Formula	Space group	Case	Functional	Remark	Result
gaseous ethylene (C2H4)	-	C atom (bonded to 2 H and C; one of 2 alike), isolated molecule	r2SCAN on r2SCAN+rVV10 geometries	-	Bader charge of C (ground state) 0.07 e; Bader charge of C (with the core hole, counting its charge) -1.19 e
Al (aluminum)	Fm-3m	freestanding 1.15-nm-thick (111)-oriented thin film, 5 atomic layers	r²SCAN	this method missed its lab check on elements' work functions	work function 4.14 eV